First-principles data

Compound	Space group	Case	Functional	Remark	Result
(110) tetragonal Ag5 Al4 surface	#139	12.3 Å slab	r2SCAN+rVV10	doubtful	density of states N(E) averaged over approximately E$_{F}$ ± 0.2 eV 0.268 states/eV per atom
(110) tetragonal Ag1 Al5 Co4 surface	#123	4.0 Å slab	r2SCAN+rVV10	-	density of states N(E) averaged over approximately E$_{F}$ ± 0.2 eV 0.964 states/eV per atom
(100) orthorhombic Rh1 V1 surface	#65	8.6 Å slab	HISS	-	density of states N(E) averaged over approximately E$_{F}$ ± 0.2 eV 0.653 states/eV per atom
(110) orthorhombic Ag2 Bi1 In3 surface	#42	4.9 Å slab	DFT-r2SCAN	-	density of states N(E) averaged over approximately E$_{F}$ ± 0.2 eV 0.385 states/eV per atom
tetragonal Ge3 Ru1 Sr1	#107	-	DFT-PBEsol	-	density of states N(E) averaged over approximately E$_{F}$ ± 0.2 eV 0.555 states/eV per atom
(10$\bar{1}$0) hexagonal Ga1 Hf2 Mn3 surface	#194	12.7 Å slab	DFT-HSE06	-	density of states N(E) averaged over approximately E$_{F}$ ± 0.2 eV 0.437 states/eV per atom; near-E$_{F}$ spin polarization -13.96 %; largest local magnetic moment (spin contribution) 4.268 μ_B
orthorhombic Ag3 Sn1	#44	-	HISS	-	density of states N(E) averaged over approximately E$_{F}$ ± 0.2 eV 0.235 states/eV per atom; avg. Fermi velocity v$_{F}$ 11.69 10⁵ m/s
Ga3 Mg2 Pd2	-	(001)-cut slab, approximately 12 Å thick, indexed in the ordered unit cell, with Zn on the outermost Ga sites	DFT (LDA)	doubtful	density of states N(E) averaged over approximately E$_{F}$ ± 0.2 eV 0.338 states/eV per atom
tetragonal Ag2 Pt1 Y1	#139	-	WC	-	density of states N(E) averaged over approximately E$_{F}$ ± 0.2 eV 0.314 states/eV per atom; avg. Fermi velocity v$_{F}$ 6.222 10⁵ m/s
LaYIrGa	Amm2	(010) surface, 10.4 Å film	BLYP	-	density of states N(E) averaged over approximately E$_{F}$ ± 0.2 eV 0.865 states/eV per atom
LaPt2ZnSi	P4/nmm	(100) surface, 8.4 Å film	DFT-PBEsol	-	density of states N(E) averaged over approximately E$_{F}$ ± 0.2 eV 0.619 states/eV per atom
orthorhombic Ba1 Ni2 Si1	#59	-	TM	-	density of states N(E) averaged over approximately E$_{F}$ ± 0.2 eV 0.486 states/eV per atom